| Formula | Space group | System | Theory | Result | measured |
|---|---|---|---|---|---|
| intermetallic MoCo | Cmme | double counting: fixed, bands: r2scan, kelvin: 600 | r2SCAN+DMFT at 600 K with a fixed double counting, paramagnetic | paramagnet's gap by DMFT 0.0 eV; paramagnet's largest lasting local moment along one axis by DMFT 0.72 μB; largest instantaneous local moment along one axis by DMFT 1.73 μB | - |
| Lu$_2$FeCoC$_2$ (lutetium iron cobalt carbide) | Pmmm | double counting: fixed, bands: r2scan, kelvin: 600 | r2SCAN+DMFT at 600 K with a fixed double counting, paramagnetic | paramagnet's gap by DMFT 0.0 eV; paramagnet's largest lasting local moment along one axis by DMFT 0.99 μB; largest instantaneous local moment along one axis by DMFT 1.90 μB | - |
| Co$_7$NiSi$_{16}$ (cobalt nickel silicide) | Fm$\bar{3}$m | - | r2SCAN+DMFT at 600 K with a fixed double counting, paramagnetic | paramagnet's gap by DMFT 0.0 eV; mass enhancement by DMFT 1.09 | - |
| V3Sn | Pm-3n | double counting: fixed, bands: pbesol, kelvin: 600 | PBEsol+DMFT at 600 K with a fixed double counting, paramagnetic | paramagnet's gap by DMFT 0.0 eV; mass enhancement by DMFT 1.50; electronic heat capacity coefficient γ by DMFT, per formula unit 21.5 mJ/(mol K²); paramagnet's largest lasting local moment along one axis by DMFT 0.48 μB; largest instantaneous local moment along one axis by DMFT 2.00 μB | V3Sn (A15, Pm-3n): band gap = 0 eV (a metal, no gap) |
| intermetallic Fe$_2$TiAl | Fm$\bar{3}$m | double counting: fixed, bands: pbesol, kelvin: 600 | PBEsol+DMFT at 600 K with a fixed double counting, paramagnetic | paramagnet's gap by DMFT 0.0 eV; mass enhancement by DMFT 1.50; electronic heat capacity coefficient γ by DMFT, per formula unit 20.4 mJ/(mol K²); paramagnet's largest lasting local moment along one axis by DMFT 0.40 μB; largest instantaneous local moment along one axis by DMFT 1.73 μB | - |
| CoRuS$_4$ (cobalt ruthenium sulfide) | P2$_1$/c | double counting: fixed, bands: r2scan, kelvin: 600 | r2SCAN+DMFT at 600 K with a fixed double counting, paramagnetic | paramagnet's gap by DMFT 0.0 eV | - |
| KFe4Sb12 | Im-3 | double counting: fixed, kelvin: 600 | PBEsol+DMFT at 600 K with a fixed double counting, paramagnetic | paramagnet's gap by DMFT 0.0 eV; mass enhancement by DMFT 1.80; electronic heat capacity coefficient γ by DMFT, per formula unit 160.2 mJ/(mol K²); lasting local moment by DMFT 0.90 μB; instantaneous local moment by DMFT 1.83 μB | - |
| BaMoO$_3$ (barium molybdenum oxide) | R$\bar{3}$m | u: 4.0, double counting: following, bands: r2scan, kelvin: 600 | r2SCAN+DMFT at 600 K with U = 4 eV, paramagnetic | paramagnet's gap by DMFT 0.0 eV; paramagnet's largest lasting local moment along one axis by DMFT 0.54 μB; largest instantaneous local moment along one axis by DMFT 1.74 μB | - |